{"formula": "orthorhombic NbRhP2", "sg": "Pnma, orthorhombic", "xc": "r²SCAN", "average net Bader charge per Nb atom [e]": 1.40, "average net Bader charge per Rh atom [e]": -0.20, "average net Bader charge per P atom [e]": -0.60}
{"formula": "rhombohedral Ba2Mg3In", "sg": "R-3m, rhombohedral", "xc": "r²SCAN", "E_form [eV/atom]": -0.2}